Task: estimate the optB88-vdW//rev-vdW-DF2 result for SiH$_2$Br/TaSi$_2$(10-12) (Si-terminated) (remark: the same calculation in rev-vdW-DF2 missed its lab check).
Answer: formation energy (against SiH4(g), HBr(g) and H2(g)) -1.63 eV

Task: estimate the rev-vdW-DF2//r2SCAN+rVV10 result for the reaction C-H* + RuO4 → C-(RuO4·H)* at a full inhibitor layer of 1,3-dimethylimidazol-2-ylidene (bound by IMe + H* → C5H9N2*; 0.7 per nm²) on SiOCH, modeled as methylated amorphous SiO$_2$ with 2.8 Si-CH$_3$ and 1.4 OH per nm² (1.45 nm² cell) (remark: not checked against measurements; one patch of a glass that a learned potential made; the slab may have a lower form).
Answer: reaction energy (from the separated reactants to the adsorbed products) -0.69 eV

Q: What does r2SCAN meta-GGA give for N on O's site next to interstitial H in cubic Y2O3 (space group Ia-3) (charge 0) (remark: such values missed their lab check)?
A: The initial-state O 1s binding-energy shift from the perfect crystal (one atom 2.6 Å from the defect's centre) is 0.03 eV, the initial-state O 1s binding-energy shift from the perfect crystal (one atom 2.9 Å from the defect's centre) is -0.05 eV, the initial-state O 1s binding-energy shift from the perfect crystal (one atom 3.0 Å from the defect's centre) is 0.02 eV, the initial-state O 1s binding-energy shift from the perfect crystal (one atom 3.1 Å from the defect's centre) is 0.01 eV, the initial-state O 1s binding-energy shift from the perfect crystal (one atom 3.3 Å from the defect's centre) is 0.02 eV and the initial-state O 1s binding-energy shift from the perfect crystal (mean over 2 atoms 3.4 Å from the defect's centre) is 0.01 eV.

Q: What does transition-state theory on HSE06-D3(BJ)//r2SCAN+rVV10 give for the reaction Ru(EtCp)2 → C14H17Ru* + H* (by C-H scission, and then H2O leaves to the gas; Ru(EtCp)2 = bis(ethylcyclopentadienyl)ruthenium) at a full inhibitor layer of acetylacetone (enol) (bound by Hacac + OH* → C5H7O2* + H2O; 2.8 per nm²) on OH-covered Cu$_2$O(100) (5.6 bridging OH per nm²), a model for native Cu oxide (1.43 nm² cell, gas at 10 Pa) (remark: not checked against measurements; with estimated vibrations)?
A: The Arrhenius activation energy of the reaction from the adsorbed state (250 °C) is 2.77 eV, the log10 of the rate constant of the reaction from the adsorbed state in s⁻¹ (250 °C) is -12.6, the log10 of the reverse rate constant in s⁻¹ (250 °C) is 9.7, the Arrhenius activation energy of desorption of the gaseous product (250 °C) is 1.55 eV, the log10 of the rate constant of desorption of the gaseous product in s⁻¹ (250 °C) is 1.5 and the log10 of the forward rate per site in s⁻¹, ignoring the reverse reaction (250 °C) is -21.1.

Q: What does harmonic transition-state theory on rev-vdW-DF2 give for the elementary step CH$_3$CH$_2$OH* → CH$_2$CH$_2$OH* + H* on EtCp-covered Ru(0001) (1.9 EtCp nm⁻²) (1.59 nm² cell) (remark: this method missed its lab check on clean surfaces' barriers)?
A: The log10 of the forward rate constant in s⁻¹ (200 °C) is 4.0, the log10 of the forward rate constant in s⁻¹ (300 °C) is 5.4, the log10 of the forward rate constant in s⁻¹ (400 °C) is 6.4 and the log10 of the backward rate constant in s⁻¹ (300 °C, per site at unit coverages) is 3.1.

Task: estimate the harmonic transition-state theory on optB88-vdW//rev-vdW-DF2 result for the reaction Al(CH3CH(CH2)CH3)2(CH3CH(CH3)O)* → Al(CH3CH(CH2)CH3)2* + CH3CH(CH3)O* on Al-terminated γ-TiAl(110) (remark: the same calculation in rev-vdW-DF2 missed its lab check on barriers).
Answer: log10 of the forward rate constant in s⁻¹ (200 °C) 4.7, log10 of the forward rate constant in s⁻¹ (300 °C) 6.2, log10 of the forward rate constant in s⁻¹ (400 °C) 7.2, log10 of the backward rate constant in s⁻¹ (300 °C, per site at unit coverages) 7.2 and log10 of the reaction probability per collision from the gas (300 °C) 0.0

Task: estimate the DD-r2SCAN + one-dimensional multiphonon theory with HSE06 coupling result for the $\mathrm{N_{O}}$ defect in monoclinic hafnium oxide (on the O site with 3 Hf neighbours at a mean 2.08 Å, net spin 1 μB at charge +2 and 0 μB at charge +1, in a metastable form at charge +1) (remark: it has rearranged away from the named sites; one charge is never the lowest (negative U); the host also self-traps holes; from an extrapolated curve; other routes probably dominate; depends on where the coupling is taken; such values missed their lab check badly, and real capture can be far faster).
Answer: direct multiphonon capture cross-section at 300 K (hole capture at charge +1) 5.9e-20 cm²

Task: estimate the r2SCAN meta-GGA result for a Zn atom (bonded to 5 O; 3.94 Å from the defect) at interstitial H (charge -1; as a hydroxyl; nearest metals Ga at 2.5 Å, Zn at 2.7 Å, In at 3.0 Å, In at 3.2 Å and Zn at 3.6 Å) in amorphous InGaZnO4 (remark: not checked against measurements; a learned potential made the glass; metals trap two of the electrons, and in HSE06 such forms are almost never as stable as charge +1; includes a lasting rearrangement of the glass; without the cell's charged background, about 0.2 eV higher per unit of positive charge; with the core hole its sign may differ).
Answer: initial-state Zn 1s binding-energy shift (relative to its element's mean in the defect-free film) 0.44 eV and initial-state Zn 1s binding-energy shift (relative to the same atom without the defect) 0.55 eV

Q: What does r2SCAN meta-GGA give for an In atom (bonded to 5 O; to 6 O without the defect; 3.56 Å from the defect) at an O vacancy holding two H (charge 0; as two H on metals; the missing O was bonded to 4 Ga; nearest metals Ga at 1.6 Å, Ga at 2.1 Å, Ga at 2.3 Å, Ga at 2.3 Å and Ga at 3.2 Å) in a-InGaO (In:Ga = 1:2) (remark: such values missed their lab check, which had only other elements; a learned potential made the glass)?
A: The quadrupole coupling C_Q of ¹¹⁵In is 204 MHz and the field-gradient asymmetry η is 0.87.

Task: estimate the r2SCAN meta-GGA result for an O vacancy (charge +1; the missing O was bonded to 4 Zn; nearest metals Zn at 1.9 Å, Zn at 1.9 Å, Zn at 2.1 Å, Zn at 2.8 Å and Ga at 3.3 Å) in a-GaZnO (Ga:Zn = 1:1) (remark: not checked against measurements; a learned potential made the glass; this form is never the stable one in HSE06).
Answer: standard deviation of the whole ESR pattern from In, Ga and H hyperfine splittings 2.7 mT, standard deviation of the whole ESR pattern from In, Ga and H hyperfine splittings (without the nucleus that adds most) 1.6 mT and participation ratio of the spin (as a share of a cell of about 160 atoms) 0.055

Task: estimate the HSE06 on r2SCAN+rVV10 geometries result for the 180° domain wall on the (10-10) plane in wurtzite Al$_{0.667}$Mg$_{0.167}$Zr$_{0.167}$N (the zigzag inversion boundary IDB*, one random arrangement of 216 sites) (remark: not checked against measurements).
Answer: wall energy 159 mJ/m² and mean barrier for the wall to move one step, held flat 299 mJ/m²

Task: estimate the optB88-vdW//rev-vdW-DF2 result for Mo(CO) on the (321) surface of molybdenum (remark: the same calculation in rev-vdW-DF2 missed its lab check).
Answer: formation energy (against Mo(s), CH4(g), H2O(g) and H2(g)) 0.85 eV

Q: What does CCSD(T)//ωB97X-D3(BJ) give for SiHCl$_3$ + HI → SiHCl$_2$I + HCl (gas-phase protonolysis) (remark: the same calculation in ωB97M-V missed its lab check on activation energies; its basis overbinds saddles with such heavy atoms, so the barrier is probably too low)?
A: The activation enthalpy at 298 K (from separated reactants, singlet path) is 171.5 kJ/mol.

Q: What does ωB97X-D3(BJ) give for gaseous thd (name: the neutral radical of the 2,2,6,6-tetramethyl-3,5-heptanedionato ligand)?
A: The shortest C-H bond length is 1.094 Å, the longest C-H bond length is 1.102 Å, the shortest C-C bond length is 1.463 Å, the longest C-C bond length is 1.541 Å and the C-O bond length is 1.226 Å.

Q: What does rev-vdW-DF2 give for the reaction cyclo[CCH(O)CHCHCHCH]* → cyclo[CCCH(O)CHCHCH]* + H* on Rh(211)?
A: The C-H distance in the transition state (breaking bond) is 1.51 Å, the magnitude of the transition state's imaginary frequency (rigid slab) is 741 cm-1, the net Bader charge on the adsorbate in the transition state is -0.86 e and the zero-point correction to the forward barrier is -0.15 eV.

Task: estimate the HSE06 on r2SCAN+rVV10 geometries result for the 180° domain wall on (31-40) in wurtzite AlP (an IDB* with a kink every 3½ cells, whose step moves those kinks) (remark: not checked against measurements).
Answer: wall energy 224.8 mJ/m² and barrier for the whole wall to move one step 121.0 mJ/m²

Task: estimate the DFT (PBEsol) result for the W_6 cluster on a 1T-PtSe$_2$ monolayer (lowest form found, unreacted with the surface) (remark: the same calculation in r2SCAN+rVV10 missed its lab check; a larger cell may hold a lower, longer shape; includes a reaction with the surface; rests on an intact structure that is metastable against reacting with the surface).
Answer: binding energy per atom against isolated adatoms (positive if bound) -0.94 eV

Q: What does HSE06 hybrid DFT give for interstitial Ta in diamond cubic Si (space group Fd-3m) (charge 0, spin 1/2, about C3v symmetry, nucleus: Si with 4 Si at 2.32 to 2.40 Å and 1 Ta at 2.52 Å, 2.52 Å from the atom with the most spin) (remark: sensitive to the k-mesh; the isotropic part lacks core polarization)?
A: The isotropic ²⁹Si hyperfine coupling a is 23.7 MHz and the axial ²⁹Si hyperfine coupling b (A∥ = a + 2b) is -1.66 MHz.

Task: estimate the ωB97M-V/SMD//B3LYP-D4 result for the aqueous cleavage of the As-O bond of As(OH)2-OAs(OH)2 (a cluster model of the native oxide of a III-V compound of As) by H3PO4 (3 further explicit waters, etchant at 1 mol/L, direct path with no adduct) (remark: this method missed its lab check; the change with temperature is unreliable).
Answer: Gibbs energy barrier at 80 °C (largest rise from the reactants or any minimum reached first) 68.9 kJ/mol, log10 of the Eyring rate per bond in s⁻¹ (80 °C, 1 mol/L of etchant) 2.7, Gibbs energy barrier at 160 °C (largest rise from the reactants or any minimum reached first) 82.4 kJ/mol and log10 of the Eyring rate per bond in s⁻¹ (160 °C, 1 mol/L of etchant) 3.0

Task: estimate the r2SCAN+rVV10 result for H-covered Al(110) at a coverage of 4.4 H atoms/nm², starting from the clean surface (0.90 nm² cell) (remark: a rebuilt layer, which a real surface needn't reach).
Answer: mean Bader charge (added H bonded to 2 Al) -0.85 e and mean H-Al bond length (added H bonded to 2 Al) 1.755 Å

Q: What does ωB97X-D3(BJ) give for gaseous GeEtCl3⁻ (doublet, anion of: trichloro(ethyl)germane)?
A: The Hirshfeld charge on the Ge atom is 0.23 e, the Hirshfeld charge on the ethyl ligand is -0.19 e, the least positive Hirshfeld charge on one Cl atom is -0.38 e, the most positive Hirshfeld charge on one Cl atom is -0.28 e, the Hirshfeld spin population on the Ge atom is 0.47 and the Hirshfeld spin population on the ethyl ligand is 0.07.

Task: estimate the r2SCAN meta-GGA result for interstitial O in amorphous In-Zn oxide (In:Zn = 1:5) (at a site where it rests at charge 0 as a peroxide ion, with O bonded to In at 2.19 Å, Zn at 2.32 Å, and O bonded to Zn at 1.99 Å, Zn at 2.02 Å, In at 2.34 Å) (remark: a learned potential made the glass; not checked against measurements, and a related check on crystals missed; the RPA puts such levels lower in energy; one site in one model; includes a lasting rearrangement of the glass).
Answer: transition level below conduction band (0/-2) 0.81 eV

Task: estimate the r2SCAN+rVV10 result for the $\mathrm{Ti_{i}}$ defect in indium antimonide-I.
Answer: distance from the Ti atom to its nearest neighbour, Sb (charge +3) 2.80 Å, distance from the Ti atom to its nearest neighbour, Sb (charge +2) 2.82 Å and distance from the Ti atom to its nearest neighbour, In (charge +1) 2.94 Å

Q: What does rev-vdW-DF2 give for the elementary step SiH$_2$(CH$_3$)$_2$* + * → SiH(CH$_3$)$_2$* + H* on Cu(111) (remark: not checked against measurements)?
A: The reaction energy (each species adsorbed separately) is -0.34 eV.